At the DFT (PBEsol) level, the (100) surface of TaNb2C3 [P4/nmm] (9.4 Å film) shows a mean density of states in a window of roughly ±0.2 eV centred on E$_F$ of 0.367 states/eV per atom.
At the TM level, the (010) face of ruthenium platinum oxide RuPtO$_4$ [P2$_1$/c] (9.0 Å thin film) shows a mean density of states in a window of roughly ±0.2 eV centred on E$_F$ of 0.665 states/eV per atom.
At the r2SCAN meta-GGA level, the (10-10) surface of Fe5Sn [P-3m1] (10.6 Å film) shows a mean density of states in a window of roughly ±0.2 eV centred on E$_F$ of 0.563 states/eV per atom, a spin polarization near E$_F$ of -43.52 % and a largest atomic spin magnetic moment of 2.911 μB.
According to r2SCAN meta-GGA, the (010) face of intermetallic Au$_4$Cu$_5$Zn [C2/m] (7.7 Å thin film) has a mean density of states in a window of roughly ±0.2 eV centred on E$_F$ of 0.304 states/eV per atom.
According to mBEEF, the (001) surface of Ti6CN2 [P42/mnm] (18.2 Å film) has a mean density of states in a window of roughly ±0.2 eV centred on E$_F$ of 0.665 states/eV per atom.
According to BEEF-vdW, the (001) face of lanthanum platinum germanide La$_3$Pt$_4$Ge$_2$ [C2/m] (16.5 Å thin film) has a mean density of states in a window of roughly ±0.2 eV centred on E$_F$ of 0.622 states/eV per atom.
At the DFT-LDA level, a film with its surfaces parallel to the (0001) planes of intermetallic Y$_3$Co$_2$ (~12 Å thick, outermost Y replaced by Er) shows a mean density of states in a window of roughly ±0.2 eV centred on E$_F$ of 4.150 states/eV per atom, a spin polarization near E$_F$ of -85.70 % and a largest atomic spin magnetic moment of 2.393 μB.
According to r2SCAN meta-GGA, the (001) surface of Mg5Ga2 [C2/c] (9.1 Å film) has a mean density of states in a window of roughly ±0.2 eV centred on E$_F$ of 0.329 states/eV per atom.
At the DFT (PBEsol) level, the (100) face of intermetallic CaAu$_2$GaAl [I$\bar{4}$m2] (4.1 Å thin film) shows a mean density of states in a window of roughly ±0.2 eV centred on E$_F$ of 0.945 states/eV per atom.
At the HSE06 hybrid DFT level, the (11$\bar{2}$0) face of intermetallic RhPt$_3$ [R$\bar{3}$m] (12.4 Å thin film) shows a mean density of states in a window of roughly ±0.2 eV centred on E$_F$ of 1.041 states/eV per atom.
At the HSE06 hybrid DFT level, the (11$\bar{2}$0) face of lanthanum rhodium platinum phosphide La$_2$RhPtP$_2$ [P$\bar{6}$m2] (8.3 Å thin film) shows a mean density of states in a window of roughly ±0.2 eV centred on E$_F$ of 0.305 states/eV per atom.
At the HISS level, the (110) surface of Mg4ZnSn3 [P4/mmm] (6.8 Å film) shows a mean density of states in a window of roughly ±0.2 eV centred on E$_F$ of 0.363 states/eV per atom.
At the r2SCAN meta-GGA level, the (11$\bar{2}$0) face of intermetallic BaNi$_3$ [R$\bar{3}$m] (4.1 Å thin film) shows a mean density of states in a window of roughly ±0.2 eV centred on E$_F$ of 0.932 states/eV per atom, a spin polarization near E$_F$ of -49.31 % and a largest atomic spin magnetic moment of 0.829 μB.
According to DFT (PBEsol), intermetallic La$_3$Co$_2$Ga$_3$ [C2/m] has a mean density of states in a window of roughly ±0.2 eV centred on E$_F$ of 0.582 states/eV per atom, a VRH shear modulus G of 33.93 GPa, a Hill-averaged Young's modulus of 87.81 GPa, a VRH Poisson's ratio of 0.294, a longitudinal wave velocity of the polycrystalline aggregate of 3.974 km/s and an isotropic aggregate V$_S$ of 2.146 km/s.
According to MS1, the (100) face of intermetallic PdAu [Pmma] (7.0 Å thin film) has a mean density of states in a window of roughly ±0.2 eV centred on E$_F$ of 0.927 states/eV per atom.
According to optPBE-vdW, the (010) surface of Ca3Sc2HfAs6 [C2/m] (17.7 Å film) has a mean density of states in a window of roughly ±0.2 eV centred on E$_F$ of 0.256 states/eV per atom.